Computed values

The reaction [C4H7O]* + HfCp2Me2 → Me* + [C4H7O]Hf(C5H5)2Me* (HfCp2Me2 = bis(cyclopentadienyl)dimethylhafnium) at a full inhibitor layer of butanal (bound by butanal → C4H7O* + ½ H2; 3.8 per nm²), less one molecule per cell, on bare Ru(0001) slab (1.57 nm² supercell, gas pressure 10 Pa) was studied in transition-state theory on optB88-vdW//r²SCAN+rVV10 (remark: not checked against measurements; from a constrained structure, not a true saddle; the product can fall back, so it assumes a further step that takes 1 s; with estimated vibrations), where its log10 of the site-normalised net rate (s⁻¹) at 150 °C, parallel reactions not considered equals 4.1, its log10 of the site-normalised net rate (s⁻¹) at 250 °C, parallel reactions not considered equals 3.8 and its log10 of the site-normalised net rate (s⁻¹) at 350 °C, parallel reactions not considered equals 1.1.
RuO4 adsorbed on a full inhibitor layer of octylphosphonic acid (bound by OctPO3H2 → PC8H18O3* + ½ H2; 5.4 per nm²) on bare Cu(111) (1.48 nm² cell, gas at 10 Pa) was studied in transition-state theory on r²SCAN+rVV10 (remark: not checked against measurements; with estimated vibrations), where its log10(θ) at adsorption-desorption equilibrium for the intact molecule, 250 °C, reactions ignored equals -7.5.
Within transition-state theory on optB88-vdW//r²SCAN+rVV10, the reaction O-H* + Hf(NMe2)4 → O-Hf(NMe2)3* + HNMe2 (Hf(NMe2)4 = tetrakis(dimethylamido)hafnium) at a full inhibitor layer of 1,2-ethanedithiol (bound by ethanedithiol + OH* → C2H5S2* + H2O; 3.3 per nm²), less one molecule per cell, on a-HfO2 (6.7 OH/nm²) (1.19 nm² supercell, gas pressure 10 Pa) (remark: not checked against measurements; from a constrained structure, not a true saddle; one patch of a glass that a learned potential made; with estimated vibrations) is found to have a log10 of the site-normalised net rate (s⁻¹) at 150 °C, parallel reactions not considered of 4.1, a log10 of the site-normalised net rate (s⁻¹) at 250 °C, parallel reactions not considered of 4.1 and a log10 of the site-normalised net rate (s⁻¹) at 350 °C, parallel reactions not considered of 4.0.
The reaction C9H13O3Si* + H2O → SiPh(OMe)3 + OH* at a full inhibitor layer of trimethoxy(phenyl)silane (bound by SiPh(OMe)3 → SiC9H13O3* + ½ H2; 1.3 per nm²) on bare W(110) slab (1.48 nm² supercell, gas pressure 10 Pa) was studied in transition-state theory on rev-vdW-DF2//r²SCAN+rVV10 (remark: r2SCAN+rVV10 missed its lab check on layers' densities and losses; a higher saddle may lie on the way; crowded by its periodic images; includes a rearrangement of the surface; some of the layer's molecules broke further as it was packed), where its activation energy of the reaction from the adsorbed state, from the local Arrhenius slope at 250 °C equals 0.72 eV and its log10 of the first-order rate constant for reaction of the adsorbed species, in s⁻¹, at 250 °C equals 5.7.
The reaction HfCl4 → HfCl4* (between the inhibitors) at a full inhibitor layer of 3-hexyne (bound by hexyne → C6H9* + ½ H2; 3.2 per nm²), less one molecule per cell, on bare cubic TaN(100), distorted (1.54 nm² cell, gas at 10 Pa) was studied in transition-state theory on r²SCAN+rVV10 (remark: not checked against measurements; from a constrained structure, not a true saddle; its electronic state is in doubt; the ideal slab's distortion is peculiar to this cell; the top may be a constrained point on the way into the layer; with estimated vibrations), where its log10 of the site-normalised net rate (s⁻¹) at 150 °C, parallel reactions not considered equals 4.1, its log10 of the site-normalised net rate (s⁻¹) at 250 °C, parallel reactions not considered equals 3.7 and its log10 of the site-normalised net rate (s⁻¹) at 350 °C, parallel reactions not considered equals 3.1.
Within transition-state theory on optB88-vdW//r²SCAN+rVV10, the reaction [C6H5O3P]H* + MoO2Cl2 → [C6H5O3P]MoO2Cl* + HCl at a full inhibitor layer of phenylphosphonic acid (bound by PhPO3H2 + OH* → PC6H6O3* + H2O; 3.4 per nm²) on a-SiO2 (4.1 OH/nm²) (1.45 nm² supercell, gas pressure 10 Pa) (remark: not checked against measurements; one patch of a glass that a learned potential made; the slab has a lower form; with estimated vibrations) is found to have an activation energy of the reaction from the adsorbed state, from the local Arrhenius slope at 400 °C of 1.16 eV, a log10 of the first-order rate constant for reaction of the adsorbed species, in s⁻¹, at 400 °C of 4.5 and a decadic logarithm of the reaction probability per incident molecule at 400 °C of -5.4.
Within transition-state theory on ωB97M-V//r²SCAN+rVV10, the reaction O-[C10H23Si]* + MoO2Cl2 → O-MoOCl2(O[C10H23Si])* at a full inhibitor layer of (dimethylamino)dimethyl(octyl)silane (bound by SiMe2(nOct)(NMe2) + H* → SiC10H23* + C2H7N; 2.7 per nm²), less one molecule per cell, on a-Al2O3 (7.2 OH/nm²) (1.11 nm² supercell, gas pressure 10 Pa) (remark: not checked against measurements; one patch of a glass that a learned potential made; the slab has a lower form; with estimated vibrations) is found to have a log10 of the first-order rate constant for reaction of the adsorbed species, in s⁻¹, at 400 °C of 3.0.
Within ωB97M-V//r²SCAN+rVV10, the reaction N-H* + Ru(EtCp)2 → N-Ru(EtCp)* + EtCpH (Ru(EtCp)2 = bis(ethylcyclopentadienyl)ruthenium) at a full inhibitor layer of 1,2-ethanedithiol (bound by ethanedithiol + NH2* → C2H5S2* + NH3; 3.4 per nm²) on amorphous Si3N4 with surface densities of 4.3 NH2 and 4.3 NH per nm² (simulation cell cross-section 1.16 nm²) (remark: not checked against measurements; an unconfirmed saddle; its edge-sharing tetrahedra may be unusually reactive; one patch of a glass that a learned potential made; the reference layer relaxed to a lower form; the slab has a lower form) is found to have a saddle-point energy relative to the isolated reactants of 3.10 eV and a ΔE_TS, inhibited minus uninhibited surface, each at its best site of 1.12 eV.
Triisobutylaluminium adsorbed on a full inhibitor layer of (dimethylamino)trimethylsilane (bound by SiMe3(NMe2) → SiC5H14N* + ½ H2; 2.0 per nm²) on bare Mo(110) slab (simulation cell cross-section 1.54 nm²) was studied in optB88-vdW//r²SCAN+rVV10 (remark: not checked against measurements), where its non-dissociative adsorption energy (negative if bound) equals -1.18 eV.
Within r²SCAN+rVV10, the reaction [C3H4F3S]* + Ru(tmm)(CO)3 → [C3H4F3S]Ru(tmm)(CO)2* + CO (Ru(tmm)(CO)3 = tricarbonyl(trimethylenemethane)ruthenium) at a full inhibitor layer of CF3C2H4SH (bound by CF3C2H4SH → C3H4SF3* + ½ H2; 5.6 per nm²) on pristine TiN(100) (simulation cell cross-section 1.78 nm²) (remark: not checked against measurements; from a constrained structure, not a true saddle) is found to have a saddle-point energy relative to the isolated reactants of 7.73 eV and an activation barrier from the adsorbed state of 8.03 eV.